## Ta (Im-3m), free-standing 1.97 nm diameter [111] nanowire, 48 atoms per repeat, in a competing spin state with moments of up to 0.2 μB that sum to 0.01 μB
r²SCAN results
remark: not checked against measurements; its moments are unsure; another spin state competes; the k-mesh may miscount a channel
area-normalized axial ballistic conductance of the wire at 300 K: 0.600 ×10¹⁵ S/m²